Computed values

hexagonal boron nitride, complex of a N-on-B antisite and a B vacancy, at the measured lattice, charge -2, spin 1/2, about C1 symmetry, nucleus: B with 3 N at 1.43 to 1.48 Å, 2.39 Å from the atom with the most spin | PBEsol on HSE06 geometries | ¹¹B Fermi contact term A_iso: -0.45 MHz | dipolar hyperfine coupling T of ¹¹B (A∥ = a_iso + 2T): 5.70 MHz | ¹¹B quadrupolar coupling constant CQ: 2.84 MHz | spin-up minus spin-down electron count in the atom's Voronoi cell: 0.093 electrons